- K$_2$TeCl$_5$ (Cmcm, #63): r2SCAN+rVV10 E$_{form}$ -1.5 eV/atom